Computed values

SiO2 (amorphous, surface OH: 4.1 nm⁻²), band of the O-H stretch of OH bonded to Si (one mode per cell) at the reacting site before the step (O)2Hf(NEtMe)2* + H2O → (O)2Hf(NEtMe)(OH)* + HNEtMe (earlier: Hf(NEtMe)4 binds at O-H and loses NEtMe as HNEtMe, then the grafted group loses NEtMe as HNEtMe to another O-H), in-plane cell area of 1.5 nm² by rev-vdW-DF2 (remark: not checked against measurements; one small patch, and a learned potential made the glass) → IR intensity per cell with the field normal to the surface 29 km/mol
clean p(2×2)-reconstructed Si(100) surface with asymmetric dimers, band of the rock of CH3 bonded to Si (the 3rd highest in wavenumber of 3 such; one mode per cell) at the reacting site after the step SiMe3(NMe2) → SiMe3* + NMe2*, in-plane cell area of 1.2 nm² by PBEsol (remark: not checked against measurements; the product may have lower forms; rough, from few k-points) → absolute IR intensity A per cell (E ∥ surface, both directions summed) 2.2 km/mol